Simulation summary

cubic TiLi₂Al (#225) by LDA -> density of states within about 0.2 eV of the Fermi level 0.580 states/eV per atom, mean Fermi velocity 3.330 10⁵ m/s